First-principles data

[r²SCAN+rVV10] NbZrB2 (space group Amm2): modulus of elasticity in shear = 176 GPa, tensile modulus = 417 GPa
[r²SCAN] WCu3Si8P12 (space group P1): modulus of elasticity in shear = 54 GPa, tensile modulus = 138 GPa
[r²SCAN] PtHg3Ag8Ge4Te8S8 (space group C2): modulus of elasticity in shear = 15 GPa, tensile modulus = 41 GPa
[r²SCAN] Ta4Nb2C5 (space group C2/m): modulus of elasticity in shear = 179 GPa, tensile modulus = 440 GPa
[r²SCAN+D4] Si2Se (space group Cmcm): modulus of elasticity in shear = 26 GPa, tensile modulus = 63 GPa
[r²SCAN+rVV10] MnMg3Te4 (space group Pmn2_1): modulus of elasticity in shear = 12 GPa, tensile modulus = 34 GPa
[r²SCAN] OsMnTa2 (space group Fm-3m): modulus of elasticity in shear = 95 GPa, tensile modulus = 254 GPa
[r²SCAN] InPd4As (space group Pmc2_1): modulus of elasticity in shear = 23 GPa, tensile modulus = 66 GPa